Computed values

TM predicts that Hf2ZrScNb4 (Cm) (remark: doubtful: it includes the strain energy of another functional's geometry) has a relative energy vs. the Cmm2 ordering with 0% heteroatomic pairs of 7.378 meV/atom.